Computed values

According to rev-vdW-DF2, the band of the bend of CH bonded to two C and Ir (mixed with the skeletal bend at CH bonded to two C and Ir; rock of CH2 bonded to two C; the 5th highest in wavenumber of 5 such; one mode per cell) at the reacting site after the step O-H* + Ir(MeCp)(chd) → O-Ir(chd)* + MeCpH (chd = 1,3-cyclohexadiene) on α-cristobalite SiO2(101) with 4.9 single silanols per nm² (1.6 nm² cell) (remark: such values missed their lab check in r2SCAN+rVV10; the product may have lower forms) has a harmonic frequency of 825 cm-1.